DFT results

1. BaRh2Zn in R3m, #160: MS-B86bl electronic DOS in a window of about ±0.2 eV centered on the Fermi energy 0.963 states/eV per atom, average Fermi velocity 2.038 10⁵ m/s
2. Ni5Ga2Sb (100) in I4/mmm, #139, 3.7 Å film: r2SCAN meta-GGA electron work function 4.52 eV
3. Y2PtNi3Si4 in P-4m2, #115: DFT (PBEsol) electronic DOS in a window of about ±0.4 eV centered on the Fermi energy 0.467 states/eV per atom
4. ordered Mg0.2Cd0.4Zn0.4O in Cm, #8, Fe_Zn (site 2 of 2), 1 in 6: DD-r2SCANH (remark: doubtful: the moment doesn't fit the electron count, so bands are partly filled on this k-mesh) calculated largest gap near E_F 1.859 eV, calculated energy of the lowest unoccupied state relative to the highest occupied state 0.000 eV, net μ_spin per cell 4.5 μB, maximum spin magnetic moment on a single atom 4.003 μB
5. CaMgTi2O6 in R3, #146, neutral V_Ca, 40-atom cell, from the pure elements: r2SCAN meta-GGA E_f 10.14 eV
6. TaMoCo5Al in Amm2, #38: r2SCAN meta-GGA average volume per atom 11.9 Å³/atom
7. Ti2AlC MAX phase, Pt_Ti, 25% Pt: DFT-LDA electronic DOS in a window of about ±0.4 eV centered on the Fermi energy 0.533 states/eV per atom
8. In2GaAs2Sb (100) in I-4m2, #119, 10.7 Å film: HSE06 hybrid DFT (remark: doubtful: it includes the strain energy of another functional's geometry) surface energy γ 0.47 J/m2